Calculated properties

At the GGA-PBEsol level, Cs₂K₂Cu₃Ag (Pmm2) shows a mean density of states in a window of roughly ±0.4 eV centred on EF of 0.367 states/eV per atom, a maximum phonon frequency at Γ (simulation cell) of 244.0 cm⁻¹ and a mixing energy relative to Cs₄Cu₃Ag and K₄Cu₃Ag in the Pmm2 structure of 12.86 meV atom⁻¹.
According to GGA-PBEsol, Ba₃LaO₄ (C2/m) (-4.5% (001) biaxial strain) has a cell volume per atom of 18.3 Å^3/atom.
At the r²SCAN level, Cs₄IF₃ (Pm3̄m) (remark: doubtful: the cell and its end members may not have kept one structure) shows a mixing energy relative to CsF and CsI in the Fm3̄m structure of 273.4 meV atom⁻¹.
At the HSE level, Mg2Cd2Hg2TeS5 (C2) shows a cell volume per atom of 26.2 Å^3/atom.